Calculated properties

| Crystal | Symmetry | System | Method | E_surf [J/m²] |
|---|---|---|---|---|
| (110) Ni1 Si1 V1 surface | F4̄3m | 5.7 Å film | MACE-MPA-0 (machine-learned potential) | 1.9 |